RPBE//rev-vdW-DF2 gives the ALD surface step MoO2Cl2* + Zn* → MoO2Cl* + ZnCl* on Mo(110) with 14.3 nm⁻² of preadsorbed Zn (1.12 nm² surface supercell) (remark: the barrier may be too low, as DFT didn't follow the whole path; DFT didn't follow the whole path) an activation barrier from reactants adsorbed at infinite separation of 0.11 eV. ωB97M-V/C-PCM//B3LYP-D4 predicts that the aqueous cleavage of the Si-H bond of Si(GeH3)3-H (a cluster model of SiGe) by F⁻ (3 further explicit waters, etchant at 1 mol/L, associative path) (remark: this method missed its lab check) has a G(reactant complex) − G(separated reactants) at 25 °C of 43.9 kJ/mol, a free energy of the Si–F bond-forming transition state TS1 relative to the isolated reactants at 25 °C of 66.3 kJ/mol, a Gibbs energy of the addition intermediate at 25 °C measured from the isolated reactants of 42.9 kJ/mol, a ΔG(TS2, Si–H cleavage + H transfer) vs. separated reactants at 25 °C of 124.8 kJ/mol and a Gibbs energy ΔG of the post-reactive complex relative to the reactants at infinite separation (25 °C) of -17.4 kJ/mol. harmonic transition-state theory on r²SCAN+rVV10//rev-vdW-DF2 predicts that the surface reaction Al(CH3CH(CH2)CH3)2Br(ads) → Al(CH3CH(CH2)CH3)2(ads) + Br(ads) on Al3Ta(110) with Al termination (remark: the same calculation in rev-vdW-DF2 missed its lab check on barriers) has a log10 kf(200 °C) in s⁻¹ of 9.6, a log10 kf(300 °C) in s⁻¹ of 10.1, a log10 kf(400 °C) in s⁻¹ of 10.6, a log10(k_rev/s⁻¹) at 300 °C, per site at unit coverages of 11.8 and a reactive sticking coefficient at 300 °C (log10) of 0.0. optB88-vdW//rev-vdW-DF2 gives the reaction AlCl* + H* → Al* + HCl* on Al/Ni-terminated NiAl(110) (remark: this method puts whole depositions too far uphill) a ΔrE for separately adsorbed species of 2.16 eV. rev-vdW-DF2 predicts that the reaction Ir(C2H4)2Cp(g) + 5/2 CH3CH2OH(g) → Ir(s) + 5/2 CH3CHO(g) + 9/2 C2H4(g) (remark: this method missed its lab check, putting depositions too far uphill) has a reaction energy (electronic) of 2.01 eV, a Gibbs reaction energy at 200 °C, all gases at 1 bar each of -1.23 eV, a Gibbs reaction energy at 300 °C, all gases at 1 bar each of -1.82 eV and a Gibbs reaction energy at 400 °C, all gases at 1 bar each of -2.40 eV. rev-vdW-DF2 on r²SCAN+rVV10 geometries gives one Sr atom on defect-free freestanding single-layer 1T-PtS2 (remark: the same calculation in r2SCAN+rVV10 missed its lab check) an E_ads at the most favorable site, referenced to the isolated atom, positive for binding of 2.65 eV and a transition-state energy for penetration relative to the free atom of 1.02 eV. PBEsol on r²SCAN geometries predicts that the point defect Cu_Al in hexagonal V2AlC (vanadium aluminium carbide) (P63/mmc) (remark: not checked against measurements) has a Cu impurity formation energy, referenced to bulk Cu and bulk Al of 0.91 eV. r²SCAN+rVV10 predicts that the reaction O-H* + HfCp(NMe2)3 → O-Hf(C5H5)(NMe2)2* + HNMe2 (HfCp(NMe2)3 = (cyclopentadienyl)tris(dimethylamido)hafnium) at a full inhibitor layer of ethanol (bound by EtOH + OH* → C2H5O* + H2O; 5.9 per nm²), less one molecule per cell, on amorphous HfO2 with 6.7×10¹⁴ OH/cm² (1.19 nm² surface unit cell) (remark: one patch of a glass that a learned potential made) has a net Bader charge of the reacting O atom at the TS of -1.33 e, a net Bader charge of the reacting H atom at the TS of 0.46 e, a net Bader charge of the reacting Hf atom at the TS of 2.38 e and a net Bader charge of the reacting N atom at the TS of -1.21 e.